Calculated properties

Within PBEsol Born charges, the cell's unreacted Si-H bonds (4, held in place) around the step Si-H* + SiCl4 → Si-SiCl3* + HCl on Si(100)-(2×1), with one H on each dimer atom (1.2 nm² cell) (remark: not checked against measurements; rough, from few k-points) is found to have a summed infrared intensity of their stretches (before the step, field normal to the surface) of 54 km/mol.